First-principles data

Q: What does rVV10 give for arsenic substituting for selenium in Nb<sub>2</sub>Pt<sub>3</sub>S<sub>8</sub>Se<sub>2</sub> (P-3m1) (substitution level 1/6)?
A: The substitution energy is 0.6 eV.

Task: estimate the BEEF-vdW result for antimony substituting for selenium (site 1 of 4) in Pt<sub>5</sub>Se<sub>8</sub>Te<sub>2</sub> (P-1) (substitution level 1/16).
Answer: substitution energy 0.0 eV

Task: estimate the SCAN+rVV10 result for fluorine substituting for phosphorus in CdGeP<sub>2</sub> chalcopyrite (substitution level 1/16) (remark: doubtful: it includes the strain energy of another functional's geometry).
Answer: substitution energy -1.5 eV

Task: estimate the GGA-PBEsol result for scandium substituting for calcium (next to 4 As and 6 Pt) in CaPtAs (Pmc2<sub>1</sub>) (substitution level 1/8).
Answer: substitution energy 0.0 eV

Q: What does r²SCAN+SOC give for strontium substituting for lanthanum in La<sub>2</sub>IrIn<sub>8</sub> (Cmmm) (substitution level 1/6) (remark: doubtful: it includes the strain energy of another functional's geometry)?
A: The substitution energy is 0.9 eV.

Task: estimate the MS-B86bl result for indium substituting for aluminum (next to 6 Al, 6 Ni and 2 Pt) in PtNi<sub>2</sub>Al<sub>3</sub> (Pmmm) (substitution level 1/12) (remark: doubtful: it includes the strain energy of another functional's geometry).
Answer: substitution energy 1.5 eV

Q: What does HSE give for scandium substituting for zirconium in Hf<sub>3</sub>Zr<sub>3</sub>In (P6<sub>3</sub>/m) (substitution level 1/12)?
A: The substitution energy is -0.1 eV.

Task: estimate the HSE result for aluminum substituting for phosphorus (site 1 of 5) in BeP<sub>2</sub> (C2/c) (substitution level 1/16) (remark: doubtful: it includes the strain energy of another functional's geometry).
Answer: substitution energy 2.5 eV